crystal & space group & theory & magnetic moment per atom [Bohr magnetons per atom] \\
\hline
hexagonal Sc2Ni12P7 & P-6 & DFT-r2SCAN & 0.00 \\